First-principles data

Calculations on the recoil ejection of Si from the surface of clean Si(100)-p(2×2) with buckled dimers (kick 25° from the outward normal at a random open azimuth to the Si atom, which has 3 Si-Si bonds to the surface and is outermost, 1.18 nm² cell at 0 K, one trajectory after a recoil of 9.555 eV) with r2SCAN molecular dynamics yield a backward pull on the Si atom 7.89 fs into the trajectory of 2.39 eV/Å, a backward pull on the Si atom 15.16 fs into the trajectory of 3.24 eV/Å, a backward pull on the Si atom 23.26 fs into the trajectory of 2.96 eV/Å, a backward pull on the Si atom 34 fs into the trajectory of 2.11 eV/Å, a backward pull on the Si atom 46.1 fs into the trajectory of 1.43 eV/Å and a backward pull on the Si atom 61.23 fs into the trajectory of 1.26 eV/Å.
With DFT (PBEsol), we obtain for a lone Mo adatom on the Mn-alloyed Cu(100) surface, with Mn in 25% of top-layer sites (remark: functionals disagree on its spin; the added element's arrangement is assumed) a nearest-neighbor Mn distance at the lowest-energy site of 1.94 Å, a height above the topmost atom of the clean surface at the most stable adsorption site of 1.37 Å, a Bader charge at the most stable site of 0.29 e and an adatom spin moment magnitude (Hirshfeld) at the preferred adsorption site of 1.00 Bohr magnetons.
Calculations on a C5H5 adsorbate layer on CoSi(100) terminated by both Co and Si (1.56 nm² cell) with rev-vdW-DF2 (remark: not checked against measurements) yield an adsorbate formation energy averaged over the layer, 0.6 nm⁻², with chemical potentials set by CH4(g) and H2(g) of 4.80 eV, an adsorbate formation energy averaged over the layer, 1.3 nm⁻², with chemical potentials set by CH4(g) and H2(g) of 4.77 eV, an adsorbate formation energy averaged over the layer, 1.9 nm⁻², with chemical potentials set by CH4(g) and H2(g) of 4.80 eV, an adsorbate formation energy averaged over the layer, 2.6 nm⁻², with chemical potentials set by CH4(g) and H2(g) of 4.81 eV, an adsorbate formation energy averaged over the layer, 3.8 nm⁻², with chemical potentials set by CH4(g) and H2(g) of 5.32 eV and an adsorbate formation energy averaged over the layer, 4.5 nm⁻², with chemical potentials set by CH4(g) and H2(g) of 5.60 eV.
Calculations on Si(nPr)Cl3 adsorbed on bare Co(0001) (coverage 1.19 per nm², intact) with r2SCAN+rVV10 (remark: at best metastable, as a reacted form is lower in r2SCAN+rVV10) yield a slab deformation energy of 0.03 eV, an adsorbate preparation energy of 0.03 eV, an interaction energy of adsorbate and substrate frozen in their adsorbed geometries of -0.83 eV and a ΔEc,nl on adsorption (nonlocal dispersion term) of -0.60 eV.